{"compound": "a shorted capacitor of wurtzite Al0.67Sc0.33N (0001) between Ru-ended RuAl(001) electrodes", "system": "8 cation planes thick, ordered alloy with zigzag chains of the rarer cation, CsCl-type RuAl strained to fit the film, abrupt single-domain model, polarized from bottom to top, with one N moved from the film's outermost layer into the electrode at the bottom interface, one per 83 Å², neutral cell, planes counted from the interface that the polarization points away from", "method": "r2SCAN+rVV10", "remark": "not checked against measurements; the electrode is strained by up to 5.5%", "average Bader charge of the cations in cation plane 1 [e]": 2.14, "average Bader charge of the cations in cation plane 2 [e]": 2.23, "average Bader charge of the cations in cation plane 3 [e]": 2.23, "average Bader charge of the cations in cation plane 4 [e]": 2.23, "average Bader charge of the cations in cation plane 5 [e]": 2.23, "average Bader charge of the cations in cation plane 6 [e]": 2.22}
{"compound": "a shorted capacitor of wurtzite Al0.86B0.14N (0001) between Ir(111) electrodes", "system": "8 cation planes thick, ordered alloy with zigzag chains of the rarer cation, fcc Ir strained to fit the film, abrupt single-domain model, planes counted from the interface that the polarization points away from", "method": "r2SCAN+rVV10", "remark": "not checked against measurements", "average Bader charge of the cations in cation plane 1 [e]": 2.36, "average Bader charge of the cations in cation plane 2 [e]": 2.36, "average Bader charge of the cations in cation plane 3 [e]": 2.36, "average Bader charge of the cations in cation plane 4 [e]": 2.36, "average Bader charge of the cations in cation plane 5 [e]": 2.36, "average Bader charge of the cations in cation plane 6 [e]": 2.36}
{"compound": "shorted metal-ferroelectric-metal structure of Pca2_1 ZrO2(111) with Ru(0001) as top and bottom electrodes", "system": "6 cation planes thick, hcp Ru strained to fit the film, abrupt single-domain model, polarization counted from cubic fluorite, with 1/2 O added and 1/2 H added for each outermost cation at its top interface, polarized away from the top interface, planes counted from the interface that the polarization points away from", "method": "r2SCAN+rVV10", "remark": "not checked against measurements", "average Bader charge of the cations in cation plane 1 [e]": 2.66, "average Bader charge of the cations in cation plane 2 [e]": 2.69, "average Bader charge of the cations in cation plane 3 [e]": 2.68, "average Bader charge of the cations in cation plane 4 [e]": 2.68, "average Bader charge of the cations in cation plane 5 [e]": 2.68, "average Bader charge of the cations in cation plane 6 [e]": 2.53}
{"compound": "shorted FeCAP made of (001)-oriented Pca21 HfO2 and (111)-oriented, titanium-terminated TiN electrodes", "system": "8 cation planes thick, rock-salt TiN strained to fit the film, abrupt single-domain model, polarization counted from cubic fluorite, with 1/2 O added for each outermost cation at its top interface, polarized away from the top interface, planes counted from the interface that the polarization points away from", "method": "r2SCAN+rVV10", "remark": "not checked against measurements", "average Bader charge of the cations in cation plane 1 [e]": 2.51, "average Bader charge of the cations in cation plane 2 [e]": 2.65, "average Bader charge of the cations in cation plane 3 [e]": 2.65, "average Bader charge of the cations in cation plane 4 [e]": 2.65, "average Bader charge of the cations in cation plane 5 [e]": 2.65, "average Bader charge of the cations in cation plane 6 [e]": 2.65}
{"compound": "shorted metal-ferroelectric-metal structure of Pca2_1 HfO2(001) with Mo(110) as top and bottom electrodes", "system": "8 cation planes thick, bcc Mo strained to fit the film, abrupt single-domain model, polarization counted from cubic fluorite, with 1 O added for each outermost cation at its top interface, polarized toward the top interface, planes counted from the interface that the polarization points away from", "method": "r2SCAN+rVV10", "remark": "not checked against measurements", "average Bader charge of the cations in cation plane 1 [e]": 2.44, "average Bader charge of the cations in cation plane 2 [e]": 2.66, "average Bader charge of the cations in cation plane 3 [e]": 2.66, "average Bader charge of the cations in cation plane 4 [e]": 2.66, "average Bader charge of the cations in cation plane 5 [e]": 2.66, "average Bader charge of the cations in cation plane 6 [e]": 2.66}
{"compound": "shorted metal-ferroelectric-metal structure of Pca2_1 ZrO2(001) with Mo(110) as top and bottom electrodes", "system": "8 cation planes thick, bcc Mo strained to fit the film, abrupt single-domain model, polarization counted from cubic fluorite, with 1/2 O removed and 1/2 F added for each outermost cation at its top interface, polarized away from the top interface, planes counted from the interface that the polarization points away from", "method": "r2SCAN+rVV10", "remark": "not checked against measurements", "average Bader charge of the cations in cation plane 1 [e]": 2.44, "average Bader charge of the cations in cation plane 2 [e]": 2.68, "average Bader charge of the cations in cation plane 3 [e]": 2.68, "average Bader charge of the cations in cation plane 4 [e]": 2.68, "average Bader charge of the cations in cation plane 5 [e]": 2.68, "average Bader charge of the cations in cation plane 6 [e]": 2.68}
{"compound": "Cr(001)/P4mm-PbZr0.5Ti0.5O3(001)/Cr(001) junction in short circuit", "system": "17 cation planes thick, ending in PbO, ordered alloy, bcc Cr strained to fit the film, abrupt single-domain model, planes counted from the interface that the polarization points away from", "method": "r2SCAN+rVV10", "remark": "not checked against measurements", "average Bader charge of the cations in cation plane 1 [e]": 1.22, "average Bader charge of the cations in cation plane 2 [e]": 2.44, "average Bader charge of the cations in cation plane 3 [e]": 1.39, "average Bader charge of the cations in cation plane 4 [e]": 2.45, "average Bader charge of the cations in cation plane 5 [e]": 1.40, "average Bader charge of the cations in cation plane 6 [e]": 2.45}
{"compound": "shorted metal-ferroelectric-metal structure of Pca2_1 Hf0.5Zr0.5O2(001) with W(110) as top and bottom electrodes", "system": "8 cation planes thick, ordered alloy, bcc W strained to fit the film, abrupt single-domain model, polarization counted from cubic fluorite, with Mo in place of the metal of the electrode's first plane at its top interface, polarized away from the top interface, planes counted from the interface that the polarization points away from", "method": "r2SCAN+rVV10", "remark": "not checked against measurements", "average Bader charge of the cations in cation plane 1 [e]": 2.45, "average Bader charge of the cations in cation plane 2 [e]": 2.67, "average Bader charge of the cations in cation plane 3 [e]": 2.67, "average Bader charge of the cations in cation plane 4 [e]": 2.67, "average Bader charge of the cations in cation plane 5 [e]": 2.67, "average Bader charge of the cations in cation plane 6 [e]": 2.67}